Computed values

Formula, Symmetry, System, Theory, Remark, Result, experiment
YTeI, -, 2D slab, PW91, doubtful, conduction band minimum below the vacuum level 4.24 eV, -
monoclinic AlNbO4, C2/m, -2.4% uniaxial strain along [100], PBEsol, -, strain-induced change in total energy 5.085 meV/atom; σ_uniaxial (tensile > 0) -5.582 GPa, -
corundum-type In2O3, R-3c, -, r2SCAN, doubtful: it includes the strain energy of another functional's geometry, formation energy -1.85 eV per atom, "formation enthalpy = -925.92 kJ/mol (α, 298 K)"
GaAlAs2, Cm, "+1.6% biaxial strain in the (100) plane, other dimensions held", WC, -, theoretical electronic band gap 0.84 eV, -